Within learned potential, on a structure that it relaxed and DFT didn't, the tetragonal Mo3Si4(110) surface (space group I4/mmm) (slab: large) is found to have a carbon adsorption energy predicted by a machine-learning interatomic potential on a structure optimised by the potential rather than by DFT of 1.96 eV, an oxygen adsorption energy predicted by a machine-learning interatomic potential on a structure optimised by the potential rather than by DFT of -0.82 eV and a ΔΔE_ads(C − O) with both relaxation and energies from a machine-learning interatomic potential and no DFT relaxation of 2.77 eV.
Within learned potential, on a structure that it relaxed and DFT didn't, the L12 Ni3Al(100) surface (slab: large) is found to have a carbon adsorption energy predicted by a machine-learning interatomic potential on a structure optimised by the potential rather than by DFT of 0.40 eV, an oxygen adsorption energy predicted by a machine-learning interatomic potential on a structure optimised by the potential rather than by DFT of -0.62 eV and a ΔΔE_ads(C − O) with both relaxation and energies from a machine-learning interatomic potential and no DFT relaxation of 1.02 eV.
The (11-20) surface of Fe2Si (space group P-3m1) was studied in learned potential, on a structure that it relaxed and DFT didn't, where its carbon adsorption energy predicted by a machine-learning interatomic potential on a structure optimised by the potential rather than by DFT equals 2.39 eV, its oxygen adsorption energy predicted by a machine-learning interatomic potential on a structure optimised by the potential rather than by DFT equals -0.48 eV and its ΔΔE_ads(C − O) with both relaxation and energies from a machine-learning interatomic potential and no DFT relaxation equals 2.88 eV.
the trigonal Ni8Ag5ZnIn16(0001) surface (space group P3m1) (slab: large) was studied in learned potential, on a structure that it relaxed and DFT didn't, where its carbon adsorption energy predicted by a machine-learning interatomic potential on a structure optimised by the potential rather than by DFT equals 4.03 eV, its CH3 adsorption energy from a machine learning potential (structure relaxed with that potential, not DFT) equals 0.45 eV and its MLIP-predicted ΔE_C* − ΔE_CH3* on a structure relaxed with the MLIP only equals 3.58 eV.
Within learned potential, on a structure that it relaxed and DFT didn't, the monoclinic NiPtSi2(111) surface (space group P2_1/m) is found to have a carbon adsorption energy predicted by a machine-learning interatomic potential on a structure optimised by the potential rather than by DFT of 2.79 eV, an oxygen adsorption energy predicted by a machine-learning interatomic potential on a structure optimised by the potential rather than by DFT of -1.19 eV and a ΔΔE_ads(C − O) with both relaxation and energies from a machine-learning interatomic potential and no DFT relaxation of 3.99 eV.